First-principles data

| formula | symmetry | case | method | remark | result |
|---|---|---|---|---|---|
| HfO$_{2}$(-111) (monoclinic, hydroxylated, terminal OH 2.3/nm², bridging OH 2.3/nm²) | - | band of the bend of OH bonded to two Hf (the lower in wavenumber of 2 such; one mode per cell) at the reacting site after the step O-H* + SiMe2(NMe2)2 → O-SiMe2(NMe2)* + HNMe2, in-plane cell area of 1.3 nm² | r2SCAN+rVV10 | not checked against measurements; the product may have lower forms | per-cell infrared absorption intensity for light polarized normal to the surface 7.7 km/mol |
| TiSi2 | Fddd | free-standing 1.85 nm thick (010) film, with a the shortest axis and c the longest, 27 atomic layers, both faces Si-terminated and cut 0.72 Å above the next Ti layer | RPBE on rescaled r2SCAN geometries | not checked against measurements | energy ΔE above the bulk crystalline phase (T = 0 K) 0.163 eV atom⁻¹; excess energy normalized by the nominal surface area at 0 K 1.69 J/m^2 |
| a-InGaZnO$_{4}$ (cooling rate 3 K/ps) | - | O atom (bonded to 1 In, 1 Ga and 1 Zn; 2.76 Å from the defect) at an O vacancy holding two H (charge 0; as two H on metals; the missing O was bonded to 1 In, 1 Ga and 2 Zn; nearest metals Ga at 1.9 Å, Zn at 2.2 Å, In at 2.4 Å, Zn at 2.5 Å and Ga at 3.5 Å) | r²SCAN | such values missed their lab check; a learned potential made the glass | NQCC C_Q for ¹⁷O 5.33 MHz; quadrupole asymmetry parameter η 0.85 |
| Ru(0001) (clean surface) | - | (1-ethyl-1,4-cyclohexadiene)(ethylbenzene)ruthenium adsorbed on a full inhibitor layer of aniline (bound by aniline → C6H6N* + ½ H2; 1.9 per nm²), less one molecule per cell,, A = 1.57 nm² per cell | r2SCAN+rVV10 | - | closest Ru···Ru contact between the adsorbed molecule and the surface 2.40 Å; vertical position of the precursor's Ru atom relative to the topmost non-hydrogen atom of the unperturbed layer, positive above -0.4 Å; net QTAIM (Bader) charge of the adsorbed species -0.58 e |
| CH$_{2}$CNHCH(ads) → CH$_{2}$CNHC(ads) + H(ads) on CoSi(100) with mixed Co/Si termination | - | - | r2SCAN+rVV10//rev-vdW-DF2 | the same calculation in rev-vdW-DF2 missed its lab check; the slab's lower magnetic state isn't used | forward activation barrier from the adsorbed reactant 0.80 eV |
| the gas-phase reaction Sb(NEt2)3 → Sb(NHEt)(NEt2)2 + C2H4 | - | - | ωB97M-V//PBE0-D3(BJ) | not checked against measurements | reaction enthalpy at 298 K 77.3 kJ mol⁻¹; Gibbs free energy of reaction at 298 K and 1 bar 26 kJ mol⁻¹; Gibbs free energy of reaction at 500 K and 1 bar -10 kJ mol⁻¹; Gibbs free energy of reaction at 700 K and 1 bar -45 kJ mol⁻¹ |
| the coincidence interface of tetragonal MoSi2(110) with N-terminated wurtzite AlN(000-1) | - | matched at 4:9 surface cells, rotated by 0.1°, AlN strained by -2.8% and -3.1% | r²SCAN | an idealized interface; a lower structure may exist | shortest Mo-Al distance across the interface 3.15 Å; shortest Mo-N distance across the interface 2.15 Å; shortest Si-Al distance across the interface 2.70 Å; shortest Si-N distance across the interface 1.78 Å |
| CH$_{3}$O adsorbed on Ir(211) | - | in-plane cell area 1.09 nm² | RPBE//rev-vdW-DF2 | - | average formation energy per adsorbate at a coverage of 9.1 nm⁻², relative to gas-phase CH$_{4}$, H$_{2}$O and H$_{2}$ 1.95 eV; average formation energy per adsorbate at a coverage of 11.0 nm⁻², relative to gas-phase CH$_{4}$, H$_{2}$O and H$_{2}$ 2.38 eV |
| hydroxylated α-cristobalite SiO$_{2}$(101) (single silanols, 4.9 OH/nm²) | - | reaction O-TaCl4* + H → O-TaCl3* + HCl (ligand's removal by a hydrogen atom; following O-H* + TaCl5 → O-TaCl4* + HCl; the grafted Ta is bonded to one O and one OH of the surface), in-plane supercell area of 1.63 nm² | r2SCAN+rVV10 | no other adsorption site was searched | change in zero-point energy upon adsorption, before any reaction 0.02 eV |
| CuBi | Pmma | r2SCAN structure, axes b < a < c | LAK | without dispersion, so weakly bound layers or chains may lie too far apart | Sharvin conductance per unit area through the (111) plane 0.430 ×10¹⁵ S/m² |
| gaseous TiCl3(OSiH3)⁻ | - | doublet, anion of: trichloro(siloxo)titanium | ωB97X-D3(BJ) | - | stockholder (Hirshfeld) charge on Ti 0.35 e; lowest Hirshfeld (stockholder) charge at any one chlorine centre -0.33 e; maximum Hirshfeld partial charge among the Cl atoms -0.32 e; Hirshfeld charge on the siloxo ligand -0.37 e; Hirshfeld spin density on Ti 0.89; lowest Hirshfeld atomic spin density among the Cl atoms 0.03 |
| an O vacancy holding one H in amorphous In-Ga-Zn oxide (In:Ga:Zn = 3:1:2) | - | Fermi level at the conduction band minimum, against ½O2 and ½H2 | HISS | a learned potential made the glass; not checked against measurements; some of its traps are shallow in r2SCAN, and may ionise in a larger cell | standard deviation of the defect formation energy across sites (q = -1) 0.61 eV |